Simulation summary

Compound & Space group & Case & Method & Remark & Result \\
\hline
(11-20)-oriented PbCuLi surface & P6$_{3}$/mmc, hexagonal & 7.0 Å film & r2SCAN meta-GGA & - & density of states within about 0.2 eV of the Fermi energy 0.385 states/eV per atom \\
Si$_{2}$GeO$_{6}$ & C2, monoclinic & - & WC & doubtful & hole effective mass m$_{h}$* harmonically averaged over directions 3.236 m_0 \\
SnMg$_{2}$GeN$_{4}$ & Pc, monoclinic & nitrogen-site carbon ($\mathrm{C_{N}}$) (site 4 of 4), 12.5% C & HSE06@PBE & doubtful & computed largest E$_{g}$ near the Fermi energy 1.397 eV \\
Al$_{2}$TeSe & - & 2D sheet & DFT (PBEsol) & doubtful & CBM depth below vacuum 3.74 eV \\